Simulation summary

Calculations on the gas-phase dissociative electron attachment e⁻ + MoI2 → MoI⁻ + I with CCSD(T)//ωB97X-D3(BJ) (remark: not checked against measurements) yield a 0 K thermochemical threshold energy of 1.05 eV.

Calculations on the gas-phase dissociative ionization e⁻ + Ta(NEtMe)3 → Ta(NEtMe)2 + NEtMe⁺ (rearranged) + 2 e⁻ with PBE0-D3(BJ)//ωB97X-D3(BJ) (remark: not checked against measurements) yield a 0 K thermochemical threshold energy of 8.81 eV.

Calculations on the gas-phase ion-pair formation e⁻ + SiCpF2 → SiCpF⁺ + F⁻ + e⁻ with CCSD(T)//ωB97X-D3(BJ) (remark: not checked against measurements) yield a 0 K thermochemical threshold energy of 9.37 eV.

With r2SCAN-D4//ωB97X-D3(BJ), we obtain for the gas-phase dissociative electron attachment e⁻ + GeMe(CF3) → Ge(CF3)⁻ + CH3 (remark: not checked against measurements) a 0 K thermochemical threshold energy of 0.73 eV.

Calculations on the reaction TiOCl(g) + e⁻ → TiO(g) + Cl⁻(g) with PBE0-D3(BJ)//ωB97X-D3(BJ) (remark: not checked against measurements) yield a 0 K thermochemical threshold energy of 1.00 eV.

With r2SCAN-D4//ωB97X-D3(BJ), we obtain for the polar dissociation of an isolated GeHF2Cl molecule to GeHFCl⁺ and F⁻ by electron impact (remark: not checked against measurements) a 0 K thermochemical threshold energy of 10.63 eV.

Calculations on the ZrCl3 + I⁺ + 2e⁻ channel in the electron ionization of gas-phase ZrCl3I with B2GP-PLYP-D3(BJ)//ωB97X-D3(BJ) (remark: not checked against measurements; includes a large, rough spin-orbit shift) yield a 0 K thermochemical threshold energy of 13.83 eV.

Calculations on the gas-phase dissociative ionization e⁻ + GaMe3(OH2) → GaMe3 + H2O⁺ + 2 e⁻ with CCSD(T)//ωB97X-D3(BJ) (remark: not checked against measurements) yield a 0 K thermochemical threshold energy of 12.93 eV.